r2SCAN+rVV10 run on RbLaMgTe3 (Cmcm) finished: field gradient Vzz (Rb) = -0.47 ×10²¹ V/m², field gradient's asymmetry (Rb) = 0.80, quadrupole coupling size (Rb) = 1.52 MHz, highest NQR line (Rb) = 0.837 MHz, field gradient Vzz (La) = 5.70 ×10²¹ V/m², field gradient's asymmetry (La) = 0.24